Simulation summary

Compound, System, Functional, Remark, Stable charge across the gap of amorphous InGaZnO4 [e]
near-interface oxygen vacancy with H and F added to it in the a-SiO2/a-InGaZnO4 stack (model 2), "in the amorphous InGaZnO4, 2.3 Å away from interface 1", r²SCAN, one site in one model; shallow levels aren't counted, 2
interstitial H near the interface of amorphous Al2O3 on amorphous InGaZnO4, "0.5 Å into the amorphous InGaZnO4 from interface 1, bonded to 1 O at charge +1, bonded to 1 Ga + 1 Zn at charge -1", r²SCAN, one site in one model; shallow levels aren't counted, 1
oxygen-vacancy–fluorine complex near the interface of an amorphous HfO2 film on amorphous InGaZnO4, "in the amorphous InGaZnO4, 1.0 Å away from interface 1", TASK, one site in one model; shallow levels aren't counted; includes a wider rearrangement of the stack, 1